First-principles data

[r2SCAN ΔSCF] monoclinic HfO2(010) between Mo(110) electrodes, O atom (bonded to 2 Hf at 2.02 to 2.07 Å and 1 Mo at 2.02 Å; 2.1 Å into the monoclinic HfO2(010) from the electrode's outer plane) in a stack (remark: atoms' shifts narrowly missed their lab check; one small model of the interface; the shift's zero is unsure by a few tenths of an eV): ΔE_B(O 1s) relative to the m-HfO2(010) average taken 3–5.5 Å from the metal electrode = -0.91 eV
[r2SCAN meta-GGA] zirconia [No. 29], vanadium substituting for Zr: closest vanadium–oxygen distance, charge state -2 = 2.07 Å, off-centre displacement of the V atom at charge -2 = 0.28 Å
[HSE06 hybrid DFT] O-vacancy defect near the interface of an amorphous HfO2 film on amorphous InGa3Zn2O8, 2.5 Å into the amorphous InGa3Zn2O8 from interface 1, at a site bonded to 2 Ga + 1 In (remark: one site in one model; this method missed its lab check): isotropic 115In hyperfine parameter at the most spin-polarized atom in charge state +1 = 7172.6 MHz
[r2SCAN+rVV10] amorphous Si2N2O (1.7 NH2/nm², 3.4 OH/nm², 3.4 NH/nm²), reaction N-H* + Ge2H6 → N-GeH2(GeH3)* + H2, 1.18 nm² cell (remark: its edge-sharing tetrahedra may be unusually reactive; one patch of a glass that a learned potential made; the slab has a lower form): Ge-N distance of the bond formed in the reaction, in the product geometry = 1.85 Å
[r2SCAN+rVV10] clean (100) surface of TiN, reaction Ru(dmbd)(CO)3 → Ru(dmbd)(CO)2* + CO* (Ru(dmbd)(CO)3 = tricarbonyl(2,3-dimethylbutadiene)ruthenium) at a full inhibitor layer of 3-hexyne (bound by hexyne → C6H9* + ½ H2; 2.8 per nm²), 1.78 nm² cell (remark: an unconfirmed saddle): net Bader charge of the reacting Ti atom at the TS = 1.85 e, net Bader charge of the reacting Ru atom at the TS = 0.88 e, net Bader charge of the reacting C atom at the TS = 0.73 e
[r2SCAN meta-GGA] amorphous InGaZnO4 with a low mass density of 4.75 g cm⁻³, O atom (of a hydroxyl; neighbours Zn at 2.03 Å (which has 4 O), Zn at 2.09 Å (4 O), In at 2.15 Å (5 O); H at 0.980 Å; 0.98 Å from the defect) at interstitial H (charge +1; as a hydroxyl; nearest metals Zn at 2.4 Å, In at 2.5 Å, Zn at 2.8 Å, Zn at 2.9 Å and Ga at 3.2 Å) (remark: not checked against measurements; a learned potential made the glass; includes a lasting rearrangement of the glass; without the cell's charged background, about 0.2 eV higher per unit of positive charge; with the core hole its sign may differ): initial-state contribution to the O 1s binding energy shift from the average over O atoms in the defect-free film = 0.74 eV, O 1s binding energy shift in the initial-state approximation, relative to the same atom without the defect = 1.04 eV
[RPBE//rev-vdW-DF2] an adlayer of acac on Ir(111), 1.03 nm² cell, acac: acetylacetonate (remark: not checked against measurements): integral formation energy per adsorbate at 1.0 nm⁻² coverage, vs. CH4(g), H2O(g) and H2(g) = 6.63 eV, integral formation energy per adsorbate at 1.9 nm⁻² coverage, vs. CH4(g), H2O(g) and H2(g) = 6.70 eV, integral formation energy per adsorbate at 2.9 nm⁻² coverage, vs. CH4(g), H2O(g) and H2(g) = 7.12 eV, integral formation energy per adsorbate at 3.9 nm⁻² coverage, vs. CH4(g), H2O(g) and H2(g) = 7.62 eV
[r2SCAN meta-GGA] ordered Hf0.5Zr0.5O2 [No. 7], V(Zr)–W(Hf) complex, an ordered alloy, in its lowest form at each charge (remark: the supercell may bias an open shell's anisotropy; not checked against measurements): dΔE_f/dε for (001) in-plane biaxial strain (positive in tension), q = -3, ε_F = 0 at the VBM = -33 meV/%, formation energy strain slope, uniaxial tension ∥ [100], q = -3, E_F − E_VBM = 0 = 42 meV/%
[r2SCAN+rVV10] wurtzite ZnO with 4.17% Li and 4.17% Al on the cation sublattice, stress-free, one quasi-random Zn44Li2Al2O48 cell: effective CN of Zn = 4.0, mean bond length at Zn sites = 1.965 Å, effective CN of Li = 4.0, mean bond length at Li sites = 1.960 Å, effective CN of Al = 4.0, mean bond length at Al sites = 1.786 Å
[PBE0-D3(BJ)//ωB97X-D3(BJ)] gas-phase DEA reaction RuCl3Br + e⁻ → RuCl2Br⁻ + Cl (remark: not checked against measurements; a ground state's spin is unsure): minimum energy thermochemically required for the reaction at 0 K = -1.14 eV
[HSE06 hybrid DFT] diamond cubic Si [Fd-3m], Ga on Si's site next to interstitial C, net spin 1 μB at charge 0 and 0 μB at charge -1, in a metastable form at charge -1: (0/-1) CTL above the VBM = 1.04 eV, (0/-1) CTL below the CBM = 0.10 eV
[ωB97M-V//ωB97X-D3(BJ)] gas-phase dissociation GaCl2(NEt2)⁺ → GaCl(NEt2)⁺ + Cl (remark: not checked against measurements): dissociation energy at 0 K = 2.95 eV
[LAK + Landauer transport] Ag substituting for Al at the Σ3 (112)[1-10] symmetric tilt grain boundary in CsCl-type RuAl, 4.59 solute atoms per nm² (remark: the same calculation in r2SCAN missed its lab check on pure metals' clean boundaries; a lower, rearranged form isn't counted; the solute changed the boundary's structure; may not be converged): excess specific resistance relative to the clean boundary = 0.62 fΩ m², RA product = 1.32 fΩ m², 1 − T̄ (T̄ = mean electron transmission probability) = 64.2 %, specific Landauer conductance (per unit area) = 0.4879 ×10¹⁵ S/m²
[rev-vdW-DF2] *CH3 → *CH2 + *H on the Co/Si-terminated CoSi(100) facet (remark: this method missed its lab check): activation energy from the adsorbed reactant = 0.50 eV
[ωB97M-V//ωB97X-D3(BJ)] gas-phase abstraction Ru(C6H6)(chd) + H → Ru(cyclo[CH2CHCHCHCHCH])(C6H6) + H2, chd: 1,3-cyclohexadiene: Eckart tunnelling factor κ at 100 °C for the highest TS = 2.4, Eckart tunnelling factor κ at 200 °C for the highest TS = 1.7, Eckart tunnelling factor κ at 300 °C for the highest TS = 1.5, Eckart tunnelling factor κ at 400 °C for the highest TS = 1.3
[r2SCAN-D4//ωB97X-D3(BJ)] the gas-phase dissociative electron attachment e⁻ + SnCl3(OH) → SnCl2(OH) + Cl⁻ (remark: not checked against measurements): minimum energy thermochemically required for the reaction at 0 K = -0.07 eV
[optB88-vdW//rev-vdW-DF2] O2_ads → 2 O_ads on Ru(0001) (preadsorbed Cp, 1.3 nm⁻²), 1.59 nm² cell (remark: not checked against measurements; an adsorbed state may be short-lived; it may split as it lands): ΔE of reaction with adsorbates at infinite separation = -3.69 eV
[rev-vdW-DF2//r2SCAN+rVV10] amorphous HfO2 with 6.7 OH per nm², reaction OH* + aniline → NHPh* + H2O, 1.19 nm² cell (remark: not checked against measurements; one patch of a glass that a learned potential made): ΔE_r for forming the adsorbed products from the non-interacting reactants = -0.19 eV, overall energy change of reaction from isolated reactants to isolated products = 0.39 eV, byproduct desorption energy, E_des = 0.58 eV
[HSE06 hybrid DFT] C [Fd-3m], N on C's site next to a vacancy of C, charge -2, spin 1/2, about Cs symmetry, nucleus: C with 4 C at 1.53 to 1.55 Å, 2.45 Å from the atom with the most spin, mean of 2 alike, the higher in isotropic coupling's size of 2 such: carbon-13 contact hyperfine coupling = 21.2 MHz, dipolar part of the ¹³C hyperfine interaction, (A∥ − A_iso)/2 = 2.53 MHz, N↑ − N↓ in the atom's Voronoi cell = 0.020 electrons, N_s↑ − N_s↓ in the atom's PAW sphere = 0.003 electrons, N_p↑ − N_p↓ in the atom's PAW sphere = 0.013 electrons
[HSE06 on r2SCAN+rVV10 geometries] As-for-N substitution at the (10-10) 180° domain wall of wurtzite-structure AlN, the zigzag inversion boundary IDB*, charge 0, one defect per 185 Å² of wall (remark: not checked against measurements): magnitude of ΔE between the domains on either side of the wall = 0.000 eV
[scalar-relativistic r2SCAN] an isolated pair of neutral Ca and Hf atoms, lowest electronic state found: energy of the next electron configuration found above the lowest at 2.8 Å separation = 0.13 eV
[r2SCAN ΔSCF on HSE06 geometries] SiO2 on the polar planes of SiC (4H polytype, model 3), Si atom (bonded to 3 O at 1.66 to 1.76 Å and 2 C at 2.02 to 2.12 Å; bonded to the added C; 1.2 Å into the amorphous SiO2 from the interface at the C face (000-1) of 4H-SiC) at interstitial C (charge 0; 0.4 Å into the amorphous SiO2 from the interface at the C face (000-1) of 4H-SiC) in a stack (remark: atoms' shifts narrowly missed their lab check; one small model of the interface; a lower structure may be missing; the frozen core made Si's shifts 12% too large in test molecules; includes this model's interface dipole; not converged with the cell's size): Si 2p XPS chemical shift from the mean binding energy in the defect-free 4H-SiC interior = 1.73 eV
[optB88-vdW//r2SCAN+rVV10] amorphous Al2O3 with 7.2×10¹⁴ OH/cm², reaction C2H5S* + H* → EtSH at a full inhibitor layer of ethanethiol (bound by EtSH + OH* → C2H5S* + H2O; 4.5 per nm²), 1.11 nm² cell (remark: r2SCAN+rVV10 missed its lab check on layers' densities and losses; one patch of a glass that a learned potential made; the slab has a lower form): heat of reaction at the DFT energy level (ΔE), to adsorbed products = 0.80 eV, overall reaction energy to the desorbed, non-interacting products = 2.06 eV, byproduct desorption energy, E_des = 1.26 eV
[scalar-relativistic r2SCAN] pair of neutral C and As atoms in vacuum, lowest electronic state found, spin-unrestricted: net number of unpaired electrons at 0.9 Å = 1, net number of unpaired electrons at 1 Å = 1, net number of unpaired electrons at 1.1 Å = 1, net number of unpaired electrons at 1.2 Å = 1, net number of unpaired electrons at 1.3 Å = 1, net number of unpaired electrons at 1.4 Å = 1